La3Fe2O7 in I4/mmm by r2SCAN → mean density of states in a window of roughly ±0.4 eV centred on E_F 0.298 states/eV per atom, spin polarization around the Fermi energy -70.65 %, largest on-site spin moment 3.634 Bohr magnetons
rhombohedral PdPt3Se8 in R-3 by r2SCAN+SOC → mean density of states in a window of roughly ±0.4 eV centred on E_F 0.606 states/eV per atom